DFT results

Within DFT-PBEsol, orthorhombic BiScTeO6 (space group P2_12_12_1, orthorhombic) is found to have a cell volume per atom of 13.3 Å³ per atom. Within DFT (r2SCAN), rhombohedral GdCuO2 (space group R-3m, rhombohedral) is found to have a cell volume per atom of 16.0 Å³ per atom. Within DFT (r2SCAN), tetragonal MnFe4Co5 (space group P4/m, tetragonal) is found to have a cell volume per atom of 11.5 Å³ per atom. monoclinic K3NaNb4O8F8 (space group P2_1/m, monoclinic) was studied in r2SCANh, where its cell volume per atom equals 14.9 Å³ per atom.